{"compound": "K₃Lu₂As₃", "space_group": "P2₁/m, No. 11", "method": "r²SCAN+rVV10", "Lu–As nearest-neighbor distance [Å]": 2.68, "K–As nearest-neighbor distance [Å]": 3.25}